{"formula": "borophosphosilicate glass with three B and two P to 14 Si (modelled as Si28B6P4O75)", "case": "reaction B-O + H2 → B-H + H-O of one molecule with one B-O bond, at one 1.35 Å bond picked as typical, with the attacked B bonded to 3 O, and the leaving O to 1 B and 1 Si at an angle of 142° to the bond, with the molecule beside it, before it reacts", "xc": "r2SCAN+rVV10", "remark": "the glass is a bond-switching model", "B–O distance for the scissile bond (attacked to departing atom) [angstrom]": 1.35, "d(B–H) between the attacked atom and the attacking atom from the molecule [angstrom]": 4.20, "attacking hydrogen–transferred hydrogen separation [angstrom]": 0.75, "distance d(O–H) between the leaving and transferred atoms [angstrom]": 3.55}